BaAgCuSe2 [Cmme] by r2SCAN+rVV10 -> closest Cu–Se contact distance 2.28 Å, closest Ag–Se contact distance 2.76 Å, closest Ba–Se contact distance 3.32 Å